{"formula": "Zn at the coincidence interface of Ru(0001) with N-terminated TiN(111)", "case": "one solute atom per 1.01 nm², matched at 16:13 surface cells, rotated by 13.9°, TiN strained by 0.3% and 0.3%", "xc": "DFT (r2SCAN)", "remark": "this method missed its lab check; an idealized interface, with no sites tried inside the TiN", "Rice-Wang strengthening energy per solute atom (positive = strengthening, negative = embrittling), solute remaining on the Ru surface [eV]": -0.35, "change in work of separation per unit area (solute on the Ru fracture surface) [J/m2]": -0.06}
{"formula": "NiAl (CsCl prototype), Σ5 (210)[001] symmetric tilt GB, Zr on Ni site", "case": "solute coverage of one atom per 0.73 nm²", "xc": "DFT (r2SCAN)", "remark": "not checked against measurements; a lower, rearranged form isn't counted; the host has moments that may be an artifact", "Rice-Wang ΔW_sep per solute, most favorable free-surface site on either side of the fracture (< 0 embrittling) [eV]": -1.77, "segregation-induced change in ideal work of fracture per unit area, solute at its most stable site on either fracture surface [J/m2]": -0.39, "free surface segregation energy E_seg (bulk NiAl substitutional reference, solute in its lowest-energy site on either fracture surface, exothermic negative) [eV]": -3.40}
{"formula": "fcc Cu symmetric tilt Σ5 (210)/[001] GB with Mn solute", "case": "solute coverage of one atom per 0.86 nm²", "xc": "DFT (r2SCAN)", "remark": "only its sign was checked against measurements", "Rice-Wang ΔW_sep per solute, most favorable free-surface site on either side of the fracture (< 0 embrittling) [eV]": 0.08, "segregation-induced change in ideal work of fracture per unit area, solute at its most stable site on either fracture surface [J/m2]": 0.01}
{"formula": "Ti at the coincidence interface of Mo(110) with Ru(0001)", "case": "one solute atom per 1.05 nm², matched at 15:16 surface cells, rotated by 24.7°, Ru strained by 3% and 0.9%", "xc": "DFT-PBEsol", "remark": "the same calculation in r2SCAN missed its lab check; an idealized interface, with no sites tried inside the Ru", "Rice-Wang strengthening energy per solute atom (positive = strengthening, negative = embrittling), solute remaining on the Mo surface [eV]": -0.05}
{"formula": "S substituting for Ni at the (101) twin boundary in MnP-type NiSi", "case": "one solute atom per 1.01 nm²", "xc": "RPBE", "remark": "not checked against measurements; the fracture surfaces are metastable", "Rice-Wang ΔW_sep per solute, most favorable free-surface site on either side of the fracture (< 0 embrittling) [eV]": -2.54}
{"formula": "S substituting for Ru at the coincidence interface of RuAl(110) with Si-terminated 3C-SiC(111)", "case": "one solute atom per 1.64 nm², matched at 13:20 surface cells, rotated by 16.1°, SiC strained by 0.8% and -1.3%", "xc": "DFT (r2SCAN)", "remark": "this method missed its lab check; an idealized interface, with no sites tried inside the SiC; the host has moments that may be an artifact", "Rice-Wang embrittlement energy per solute atom, signed negative for embrittlers and positive for cohesion enhancers, solute ending up on the RuAl fracture surface [eV]": -1.41, "solute-induced change in the work of separation per unit area, with the solute left on the RuAl fracture surface [J/m2]": -0.14}
{"formula": "Cu substituting for Co at the coincidence interface of Si-terminated CoSi2(111) with Ta-terminated WC-type TaN(0001)", "case": "one solute atom per 0.86 nm², matched at 7:12 surface cells, rotated by 10.9°, TaN strained by -2.2% and -2.2%", "xc": "RPBE", "remark": "the same calculation in r2SCAN missed its lab check; an idealized interface, with no sites tried inside the TaN; the conductor would break within itself first", "Rice-Wang embrittlement energy per solute atom, signed negative for embrittlers and positive for cohesion enhancers, solute ending up on the TaN fracture surface [eV]": 0.13}
{"formula": "hcp Ru (10-13)[1-210] symmetric tilt grain boundary containing N", "case": "solute coverage of one atom per 0.67 nm²", "xc": "DFT-PBEsol", "remark": "only its sign in r2SCAN was checked against measurements", "Rice-Wang ΔW_sep per solute, most favorable free-surface site on either side of the fracture (< 0 embrittling) [eV]": -1.22}
{"formula": "H at the bcc W Σ5 (210)[001] symmetric tilt GB", "case": "solute coverage of one atom per 0.90 nm²", "xc": "DFT (r2SCAN)", "remark": "only its sign was checked against measurements", "Rice-Wang ΔW_sep per solute, most favorable free-surface site on either side of the fracture (< 0 embrittling) [eV]": -0.90, "segregation-induced change in ideal work of fracture per unit area, solute at its most stable site on either fracture surface [J/m2]": -0.16}
{"formula": "As on the Si site at the (011) twin boundary in C54 TiSi2", "case": "one impurity atom per 1.13 nm², a being the shortest cell edge and c the longest", "xc": "DFT-PBEsol", "remark": "not checked against measurements", "Rice-Wang ΔW_sep per solute, most favorable free-surface site on either side of the fracture (< 0 embrittling) [eV]": -1.15}
{"formula": "S solute atom at a CSL interface of Cu(111) and Ru(0001)", "case": "0.72 nm² of interface per solute atom, supercell with 13:12 surface cells, rotation angle 16.1°, in-plane strains in Ru of -2.7% and -2.7%", "xc": "DFT (r2SCAN)", "remark": "this method missed its lab check; an idealized interface, with no sites tried inside the Ru; the conductor would break within itself first", "Rice-Wang strengthening energy per solute atom (positive = strengthening, negative = embrittling), solute remaining on the Ru surface [eV]": -2.72, "change in work of separation per unit area (solute on the Ru fracture surface) [J/m2]": -0.61}
{"formula": "S at the Mo(110)/α-quartz SiO2(0001) coincidence interface with O-terminated SiO2", "case": "A = 1.19 nm² per solute, coincidence lattice of 17:6 surface meshes, azimuthal rotation 4.7°, SiO2 strained by -0.9% and -4.3%", "xc": "DFT (r2SCAN)", "remark": "this method missed its lab check; an idealized interface, with no sites tried inside the SiO2; the partner has distorted; the conductor would break within itself first; the fracture surfaces are metastable; the bare oxygen-rich face may have a lower form", "Rice-Wang strengthening energy per solute atom (positive = strengthening, negative = embrittling), solute remaining on the Mo surface [eV]": -2.28, "change in work of separation per unit area (solute on the Mo fracture surface) [J/m2]": -0.31}
{"formula": "Cl substituting for Co at the coincidence interface of Si-terminated CoSi2(111) with two sheets of graphene", "case": "solute coverage of one atom per 1.10 nm², surface unit cells matched 3:7, relative rotation 10.9°, 0.1% and 0.1% strain on graphene", "xc": "rev-vdW-DF2", "remark": "the same calculation in r2SCAN missed its lab check; an idealized interface, with no sites tried inside the graphene", "Rice-Wang embrittlement energy per solute atom, signed negative for embrittlers and positive for cohesion enhancers, solute ending up on the CoSi2 fracture surface [eV]": -0.71}
{"formula": "Si substituting for Ru at the metastable form of the coincidence interface of RuAl(110) with O-terminated α-quartz SiO2(0001)", "case": "A = 1.26 nm² per solute, coincidence lattice of 10:6 surface meshes, azimuthal rotation 0°, SiO2 strained by 1.1% and -1%", "xc": "DFT-PBEsol", "remark": "the same calculation in r2SCAN missed its lab check; an idealized interface, with no sites tried inside the SiO2; the partner has distorted; the clean interface may be only metastable; the interface was relaxed in a higher electronic state; the conductor would break within itself first; the fracture surfaces are metastable; the bare oxygen-rich face may have a lower form", "Rice-Wang embrittlement energy per solute atom, signed negative for embrittlers and positive for cohesion enhancers, solute ending up on the RuAl fracture surface [eV]": 0.04}
{"formula": "Nb at the Σ9 symmetric tilt boundary with GB plane (114) and tilt axis [1-10] in bcc Mo", "case": "solute coverage of one atom per 0.84 nm²", "xc": "DFT-PBEsol", "remark": "only its sign in r2SCAN was checked against measurements", "Rice-Wang ΔW_sep per solute, most favorable free-surface site on either side of the fracture (< 0 embrittling) [eV]": 0.35}
{"formula": "Mn_Al at the (211) twin boundary in θ-CuAl2", "case": "solute coverage of one atom per 0.74 nm²", "xc": "RPBE", "remark": "not checked against measurements", "Rice-Wang ΔW_sep per solute, most favorable free-surface site on either side of the fracture (< 0 embrittling) [eV]": 0.27}